{"formula": "NiOsY2Si2Ge2", "sg": "Pm", "xc": "vdW-DF-cx", "remark": "doubtful: it includes the strain energy of another functional's geometry", "mixing energy relative to Y2OsNiGe4 and Y2OsNiSi4 in the Amm2 structure [meV per atom]": 5.102}